Simulation summary

Task: estimate the r2SCAN result for triclinic Y4Zn2Ge2AsN7 (No. 1) (dopant pair: middle) (remark: doubtful: the reference from which the result counts may be unsound).
Answer: energy change ΔE on forming the pair from isolated defects 2.721 eV